Computed values

At the LDA on r2SCAN+rVV10 geometries level, a parallel-plate capacitor of wurtzite-type Al0.67Sc0.33N(0001) with both Mo(110) plates grounded (8 cation planes thick, ordered alloy with zigzag chains of the rarer cation, bcc Mo strained to fit the film, abrupt single-domain model, with 1 N removed and 1 O added for each outermost cation at its top interface, at the bottom electrode) (remark: the same calculation in r2SCAN+rVV10 missed its lab check; includes any change in the interface's bonding) shows a change in the electron barrier on polarization switching (pointing away from the electrode minus toward it) of -0.54 eV.
According to LDA on r2SCAN+rVV10 geometries, a shorted capacitor of polar (Pca21) Hf0.5Zr0.5O2 (111) between Rh(111) electrodes (6 cation planes thick, ordered alloy, fcc Rh strained to fit the film, abrupt single-domain model, polarization counted from cubic fluorite, with 1 O added for each outermost cation at its top interface, at the bottom electrode) (remark: the same calculation in r2SCAN+rVV10 missed its lab check; includes any change in the interface's bonding) has a change in the electron barrier on polarization switching (pointing away from the electrode minus toward it) of 0.01 eV.
At the r2SCAN+rVV10 level, an orthorhombic (Pca2_1) HfO2(001) ferroelectric capacitor with W(110) electrodes at zero bias (8 cation planes thick, bcc W strained to fit the film, abrupt single-domain model, polarization counted from cubic fluorite, with 1 O added for each outermost cation at its top interface, at the bottom electrode) (remark: this method missed its lab check; includes any change in the interface's bonding) shows a change in the electron barrier on polarization switching (pointing away from the electrode minus toward it) of -0.56 eV and an effective screening length of -0.044 Å.
According to LDA on r2SCAN+rVV10 geometries, an orthorhombic (Pca2_1) Hf0.5Zr0.5O2(001) ferroelectric capacitor with W(110) electrodes at zero bias (8 cation planes thick, ordered alloy, bcc W strained to fit the film, abrupt single-domain model, polarization counted from cubic fluorite, with Sr in place of all the outermost cations and 1 O removed for each outermost cation at its top interface, at the bottom electrode) (remark: the same calculation in r2SCAN+rVV10 missed its lab check; includes any change in the interface's bonding) has a change in the electron barrier on polarization switching (pointing away from the electrode minus toward it) of -0.19 eV.
According to LDA on r2SCAN+rVV10 geometries, a shorted capacitor of polar (Pca21) ZrO2 (001) between Mo(110) electrodes (8 cation planes thick, bcc Mo strained to fit the film, abrupt single-domain model, polarization counted from cubic fluorite, with 1/2 N added for each outermost cation at its top interface, at the top electrode) (remark: the same calculation in r2SCAN+rVV10 missed its lab check; includes any change in the interface's bonding) has a change in the electron barrier on polarization switching (pointing away from the electrode minus toward it) of 0.58 eV.
According to LDA on r2SCAN+rVV10 geometries, a shorted capacitor of polar (Pca21) Hf0.5Zr0.5O2 (001) between RuAl(110) electrodes (8 cation planes thick, ordered alloy, CsCl-type RuAl strained to fit the film, abrupt single-domain model, polarization counted from cubic fluorite, with 1 O removed for each outermost cation at its top interface, at the bottom electrode) (remark: the same calculation in r2SCAN+rVV10 missed its lab check; a band edge may be pinned at the Fermi level; includes any change in the interface's bonding) has a change in the electron barrier on polarization switching (pointing away from the electrode minus toward it) of -0.32 eV.
According to LDA on r2SCAN+rVV10 geometries, a shorted capacitor of polar (Pca21) Hf0.5Zr0.5O2 (001) between Ti-ended TiN(111) electrodes (8 cation planes thick, ordered alloy, at +1% biaxial strain, rock-salt TiN strained to fit the film, abrupt single-domain model, polarization counted from cubic fluorite) (remark: the same calculation in r2SCAN+rVV10 missed its lab check; includes any change in the interface's bonding) has a change in the electron barrier on polarization switching (pointing away from the electrode minus toward it) of 0.04 eV.
According to r2SCAN+rVV10, an orthorhombic (Pca2_1) ZrO2(001) ferroelectric capacitor with V-terminated VN(111) electrodes at zero bias (tFE = 8 cation layers, B1-VN strained to the FE lattice, abrupt monodomain model, P vs. cubic fluorite) (remark: this method missed its lab check; the electrode is strained by up to 5.0%; includes any change in the interface's bonding) has a change in the electron barrier on polarization switching (pointing away from the electrode minus toward it) of -0.37 eV and an effective screening length of -0.028 Å.